* praseodymium cobalt arsenide (PrCo2As2) [I4/mmm]: r2SCAN CIELAB lightness L* 72, a* (CIELAB colour) 2, b* coordinate in CIELAB colour space 3, C* (CIELAB color) 4
* titanium niobium nitride (Ti4NbN4) [I4/m]: r2SCAN CIELAB lightness L* 85, a* (CIELAB colour) -3, b* coordinate in CIELAB colour space 6, C* (CIELAB color) 7
* Y-Mg-Ni compound YMg2Ni2 [I4/mmm]: r2SCAN CIELAB lightness L* 82, a* (CIELAB colour) 2, b* coordinate in CIELAB colour space -1, C* (CIELAB color) 2
* barium strontium bismuth fluoride (BaSrBiF2) [I4mm]: r2SCAN+rVV10 CIELAB lightness L* 69, a* (CIELAB colour) 13, b* coordinate in CIELAB colour space 57, C* (CIELAB color) 59
* Ba-Pt-Au compound Ba3Pt2Au4 [C2/m]: r2SCAN CIELAB lightness L* 68, a* (CIELAB colour) 1, b* coordinate in CIELAB colour space -4, C* (CIELAB color) 4
* barium gold aluminum germanide (Ba2AuAl4Ge3) [P-4m2]: r2SCAN CIELAB lightness L* 79, a* (CIELAB colour) -1, b* coordinate in CIELAB colour space 0.00, C* (CIELAB color) 1
* Y8NSe3S3 [R-3m]: r2SCAN CIELAB lightness L* 75, a* (CIELAB colour) 7, b* coordinate in CIELAB colour space 10, C* (CIELAB color) 12
* Ti2CuGa2 [P4/mbm]: r2SCAN CIELAB lightness L* 78, a* (CIELAB colour) -2, b* coordinate in CIELAB colour space 5, C* (CIELAB color) 5
* Pt-Zn-Ga compound Pt9ZnGa2 [P4/mmm]: r2SCAN CIELAB lightness L* 84, a* (CIELAB colour) -5, b* coordinate in CIELAB colour space -1, C* (CIELAB color) 5
* Ti-Co-Pd compound Ti3Co2Pd [P4/mmm]: r2SCAN CIELAB lightness L* 73, a* (CIELAB colour) 3, b* coordinate in CIELAB colour space -5, C* (CIELAB color) 6
* La-Pd-Pt-Sn compound La2Pd3PtSn2 [P3m1]: r2SCAN CIELAB lightness L* 65, a* (CIELAB colour) 5, b* coordinate in CIELAB colour space -4, C* (CIELAB color) 7
* barium platinum gallium phosphide (Ba2Pt6GaP) [R-3m]: r2SCAN CIELAB lightness L* 76, a* (CIELAB colour) -2, b* coordinate in CIELAB colour space 2, C* (CIELAB color) 2
* La3SbSe2 [Immm]: r2SCAN+rVV10 CIELAB lightness L* 56, a* (CIELAB colour) -4, b* coordinate in CIELAB colour space -1, C* (CIELAB color) 4
* Sc2Pt2GaAl3 [Cm]: r2SCAN CIELAB lightness L* 78, a* (CIELAB colour) 0.00, b* coordinate in CIELAB colour space 6, C* (CIELAB color) 6
* nickel platinum selenide (Ni2PtSe6) [C2/m]: r2SCAN+rVV10 CIELAB lightness L* 80, a* (CIELAB colour) -2, b* coordinate in CIELAB colour space 2, C* (CIELAB color) 2
* magnesium palladium antimonide (Mg2Pd8Sb) [C2/m]: r2SCAN CIELAB lightness L* 81, a* (CIELAB colour) 0.00, b* coordinate in CIELAB colour space 5, C* (CIELAB color) 5